compound & space group & system & theory & remark & E_surf [J/m2] \\
\hline
Ga2HfZn2 & Cmcm & (001) surface plane, 7.7 Å film & DFT-PBEsol & - & 1.67 \\
CoScSi2Ti & C2/m & (010) surface plane, 7.7 Å film & GAM & doubtful: it includes the strain energy of another functional's geometry & 2.57 \\
BiBrCa4Te2 & I4/mmm & (100) surface plane, 12.5 Å film & HISS+SOC & doubtful: it includes the strain energy of another functional's geometry & 0.33 \\
AlVO4 & Cmcm & (110) surface, 13.6 Å film & DFT-r2SCAN & - & 1.54 \\
As4Sc5Se & Immm & (010) surface plane, 10.8 Å film & r2SCAN+SOC & doubtful: it includes the strain energy of another functional's geometry & 0.69 \\
TaSnSe2 & P-6m2 & (11-20) surface, 10.2 Å film & DFT-HSE06 & doubtful: it includes the strain energy of another functional's geometry & 0.87 \\
BiCaIO2 & I4mm & (100) surface plane, 9.9 Å film & HISS+SOC & doubtful: it includes the strain energy of another functional's geometry & 0.73 \\
LaLi2NaP2 & P-3m1 & (10-10) surface plane, 11.1 Å film & r2SCAN+SOC & - & 1.24 \\
MoNbW2 & Fm-3m & (110) surface plane, 11.2 Å film & HSEsol+SOC & doubtful: it includes the strain energy of another functional's geometry & 3.56 \\
La2Zn6Ge3 & P-62m & (10-10) surface, 19.7 Å film & DFT-HSE06 & doubtful: it includes the strain energy of another functional's geometry & 1.12 \\
FeTi2 & I4/mmm & (110) surface plane, 6.3 Å film & DFT-HSE06 & doubtful: it includes the strain energy of another functional's geometry & 2.41 \\
F4O2Rb2Te & C2/m & (110) surface plane, 10.4 Å film & SevenNet-l3i5 (machine-learned potential) & - & 0.15 \\
Ru2AlP & Cmcm & (100) surface, 6.1 Å film & DFT-HSE06 & doubtful: it includes the strain energy of another functional's geometry & 2.25 \\
ordered In0.25Al0.75P0.5Sb0.5 & R3m & (11-20) surface plane, 4.2 Å film & PBEsol+D3 & doubtful: it includes the strain energy of another functional's geometry & 0.69 \\
Ca3Ga2O6 & I4/mmm & (101) surface plane, 7.4 Å film & DFT-HSE06 & - & 0.76 \\
HfZrCoSi2 & C2/m & (010) surface, 3.8 Å film & r2SCAN+rVV10 & - & 2.73 \\